DFT results

## BiSb3Se2S4 (Cm)
PBE+D3(BJ) results
mean interatomic distance between sulfur and its 3 nearest neighbouring atoms: 2.779 Å

## Ga4SSe3 (Cm)
r2SCAN+D3(BJ) results
mean interatomic distance between sulfur and its 3 nearest neighbouring atoms: 2.354 Å